First-principles data

r²SCAN run on Ni3Si (space group Pm-3m), Cr migration by the interstitial mechanism finished: Bader charge on Cr in the most stable configuration = 0.87 e, magnetic moment of Cr in the lowest-energy state = 2.80 Bohr magnetons, relaxation volume Ω_rel of the lowest-energy state = 22.6 Å³, shortest Cr–Ni interatomic distance in the most stable configuration = 2.50 angstrom, shortest Cr–Si interatomic distance in the most stable configuration = 2.58 angstrom